DFT results

RPBE predicts that an O vacancy near the interface of SiO₂ on 4H-SiC, polar (0001)/(000-1) faces (5.2 Å into the amorphous SiO2 from interface 1, the Si face, (0001), of 4H-SiC against SiO2, total charge 0, reaction: Si-Si + NH3 → Si-NH2 + H-Si) (remark: one path at one site in one model; an end point may not be fully relaxed; the path dips below its start; the reactants have a lower arrangement; not checked against measurements) has an energy of the final state relative to the initial state of -0.93 eV.
DFT (r2SCAN) gives a dangling bond on an As atom back-bonded to one As, one Ga and one In, near the interface between Al₂O₃ and In₀.₅Ga₀.₅As(001) terminated by As (1.4 Å into the In0.5Ga0.5As from interface 2, the lower As-terminated (001) face of In0.5Ga0.5As against Al2O3, total charge 0, reaction: As-H + H2O → As-OH + H2) (remark: one path at one site in one model; an end point may not be fully relaxed; may include a change elsewhere in the stack; the path dips below its start; not checked against measurements) an energy of the final state relative to the initial state of 1.18 eV.